Formula	System	Theory	Remark	Result
amorphous HfO2 with 6.7 OH per nm²	reaction O-H* + Hf(NMe2)4 → O-Hf(NMe2)3* + HNMe2 (Hf(NMe2)4 = tetrakis(dimethylamido)hafnium) at a full inhibitor layer of (dimethylamino)dimethyl(3,3,3-trifluoropropyl)silane (bound by SiMe2(C2H4CF3)(NMe2) + H* → SiC5H10F3* + C2H7N; 1.7 per nm²), less one molecule per cell,, 1.19 nm² cell	ωB97M-V//r2SCAN+rVV10	not checked against measurements; one patch of a glass that a learned potential made	ΔE_rxn (separated reactants → adsorbed products) -1.40 eV; overall reaction energy, separated reactants to separated products -2.00 eV
clean (100) surface of TiN	TiBr4 adsorbed on a full inhibitor layer of butanethiol (bound by BuSH → C4H9S* + ½ H2; 5.6 per nm²), 1.78 nm² slab cell, gas phase at 10 Pa	transition-state theory on rev-vdW-DF2//r2SCAN+rVV10	not checked against measurements; the reference layer relaxed to a lower form; with estimated vibrations	log10 θ_eq of the intact molecule at 400 °C, neglecting reactions -11.2
amorphous-like RuO2 layer on Ru(0001) with 3.8 surface OH per nm² (modelling Ru's native oxide)	reaction O-H* + hexyne → O-(hexyne·H)* (hexyne = 3-hexyne), 1.57 nm² surface unit cell	optB88-vdW//r2SCAN+rVV10	not checked against measurements; a structure isn't fully relaxed; its electronic state is in doubt; one patch of a glass that a learned potential made; other bonds change too	ΔE_rxn (separated reactants → adsorbed products) -1.63 eV
amorphous MoO3 slab with a surface OH density of 4.1 per nm², modeling the native oxide on molybdenum	(2,4-dimethylpentadienyl)(ethylcyclopentadienyl)ruthenium adsorbed, 1.46 nm² surface unit cell	r2SCAN+rVV10	an electron probably moves on adsorption; its electronic state is in doubt; one patch of a glass that a learned potential made; the adsorbed molecule is an ion	shortest adsorbate–surface H–O distance (H of the adsorbate, O of the surface) 2.23 Å; net molecular charge in the adsorbed state (Bader partitioning) 0.96 e
bare Ru(0001)	reaction CoCp2 → Co(C5H5)* + C5H5* (CoCp2 = bis(cyclopentadienyl)cobalt) at a full inhibitor layer of butanethiol (bound by BuSH → C4H9S* + ½ H2; 5.7 per nm²), 1.57 nm² cell, gas at 10 Pa	transition-state theory on rev-vdW-DF2//r2SCAN+rVV10	not checked against measurements; from a constrained structure, not a true saddle; the inhibitors move aside, over an unknown barrier; with estimated vibrations	lg(k/s⁻¹) for the reaction starting from the adsorbed state, 250 °C -38.1
clean (100) surface of TiC	tetrakis(dimethylamido)hafnium adsorbed on a full inhibitor layer of butanethiol (bound by BuSH → C4H9S* + H*; 2.5 per nm²), 1.21 nm² surface unit cell	rev-vdW-DF2//r2SCAN+rVV10	not checked against measurements	E_ads of the molecule (negative = bound) -0.82 eV
amorphous SiO2 with 4.1 OH/nm²	reaction [C4H12NSi]* + Mo(PhEt)2 → [C4H12NSi]Mo(PhEt)* + PhEt (Mo(PhEt)2 = bis(ethylbenzene)molybdenum) at a full inhibitor layer of bis(dimethylamino)dimethylsilane (bound by SiMe2(NMe2)2 + H* → SiC4H12N* + C2H7N; 2.1 per nm²), 1.45 nm² slab cell, gas phase at 10 Pa	transition-state theory on r2SCAN+rVV10	not checked against measurements; from a constrained structure, not a true saddle; one patch of a glass that a learned potential made; the slab has a lower form; with estimated vibrations	decadic logarithm of the reaction probability per incident molecule at 250 °C -18.6
NH2/H-terminated Si(100)-(2×1) (one of each per dimer, all NH2 on the same side of the dimer row)	reaction Si-H* + Ru(EtCp)2 → Si-Ru(EtCp)* + EtCpH (Ru(EtCp)2 = bis(ethylcyclopentadienyl)ruthenium) at a full inhibitor layer of butanethiol (bound by BuSH + NH2* → C4H9S* + NH3; 3.4 per nm²), 1.18 nm² slab cell, gas phase at 10 Pa	transition-state theory on rev-vdW-DF2//r2SCAN+rVV10	not checked against measurements; with estimated vibrations	base-10 logarithm of the per-site net rate in s⁻¹ at 150 °C, assuming no competing reactions -26.1; base-10 logarithm of the per-site net rate in s⁻¹ at 250 °C, assuming no competing reactions -21.7; base-10 logarithm of the per-site net rate in s⁻¹ at 350 °C, assuming no competing reactions -18.7
clean (110) facet of W	reaction Al(iBu)3 → C12H26Al* + H* (by C-H scission; Al(iBu)3 = triisobutylaluminium) at a full inhibitor layer of aniline (bound by aniline → C6H6N* + ½ H2; 2.7 per nm²), 1.48 nm² surface unit cell	optB88-vdW//r2SCAN+rVV10	not checked against measurements	TS energy relative to separated reactants 0.31 eV; activation barrier from the adsorbed state 1.85 eV; inhibitor-induced shift in transition-state energy (inhibited minus uninhibited surface, each at its best site) 2.40 eV; ΔE_rxn (separated reactants → adsorbed products) -0.49 eV
Si0.5Ge0.5(100)-(2×1) with the dangling bond of each dimer atom saturated by one H	tetrakis(ethylmethylamido)hafnium adsorbed, 1.22 nm² surface unit cell	optB88-vdW//r2SCAN+rVV10	not checked against measurements; crowded by its periodic images; one random arrangement of the alloy	E_ads of the molecule (negative = bound) -1.10 eV
(110) face of molybdenum with a half monolayer of atomic oxygen adsorbed in threefold hollow positions (2×1 periodicity)	reaction Ru(EtCp)2 → C14H17Ru* + H* (by C-H scission, on the surface's metal atoms; Ru(EtCp)2 = bis(ethylcyclopentadienyl)ruthenium) at a full inhibitor layer of butanethiol (bound by BuSH → C4H9S* + ½ H2; 5.0 per nm²), less one molecule per cell,, 1.82 nm² surface unit cell	r2SCAN+rVV10	not checked against measurements; an unconfirmed saddle; the reference layer relaxed to a lower form	TS energy relative to separated reactants 1.57 eV; activation barrier from the adsorbed state 2.22 eV; inhibitor-induced shift in transition-state energy (inhibited minus uninhibited surface, each at its best site) 2.01 eV
AlN(0001) with its topmost Al atoms 75% NH2-capped and 25% NH3-capped, following MoOF4 chemisorption via N-H* + MoOF4 → N-MoOF3* + HF	H2 adsorbed, 1.00 nm² surface unit cell	transition-state theory on HSE06-D3(BJ)//r2SCAN+rVV10	not checked against measurements; the polar slab has an unscreened field; the precursor's own reaction is doubtful; the reference surface relaxed to a lower form	log10 of the rate constant for non-dissociative desorption in s⁻¹ at 350 °C 13.0; log10 of the rate constant for non-dissociative desorption in s⁻¹ at 450 °C 13.0
clean (111) facet of Ir	reaction HfCp(NMe2)3 → C11H22HfN3* + H* (by C-H scission; HfCp(NMe2)3 = (cyclopentadienyl)tris(dimethylamido)hafnium), 1.02 nm² slab cell, gas phase at 10 Pa	transition-state theory on rev-vdW-DF2//r2SCAN+rVV10	this method missed its lab check on sticking probabilities; crowded by its periodic images; the adsorbed molecule has a nearly broken bond	activation energy of the reaction from the adsorbed state, from the local Arrhenius slope at 250 °C 0.87 eV; lg(k/s⁻¹) for the reaction starting from the adsorbed state, 250 °C 5.0
clean (001) surface of C54-type TiSi2	tris(acetylacetonato)ruthenium adsorbed, 1.57 nm² slab cell, gas phase at 10 Pa	transition-state theory on optB88-vdW//r2SCAN+rVV10	not checked against measurements; crowded by its periodic images; the adsorbed molecule has a nearly broken bond; the slab has a lower form	log10 θ_eq of the intact molecule at 250 °C, neglecting reactions 0.0
wurtzite CoO(0001) with 5.7 bridging OH per nm² (a model of cobalt's native oxide)	reaction C2H5O* → C2H4 + OH* at a full inhibitor layer of ethanol (bound by EtOH + OH* → C2H5O* + H2O; 5.7 per nm²), 1.40 nm² cell	HSE06-D3(BJ)//r2SCAN+rVV10	r2SCAN+rVV10 missed its lab check on layers' densities and losses; the reference surface relaxed to a lower form	largest E_a from a path minimum 2.08 eV; energy cost of desorbing the volatile by-product 0.61 eV
bare Cu(111)	reaction [C6H6N]* + Ru(EtCp)2 → EtCp* + [C6H6N]Ru(EtCp) (Ru(EtCp)2 = bis(ethylcyclopentadienyl)ruthenium) at a full inhibitor layer of aniline (bound by aniline → C6H6N* + ½ H2; 5.4 per nm²), less one molecule per cell,, 1.48 nm² cell	rev-vdW-DF2//r2SCAN+rVV10	not checked against measurements; a surface atom is drawn up, over an unknown barrier	overall reaction energy, separated reactants to separated products 3.63 eV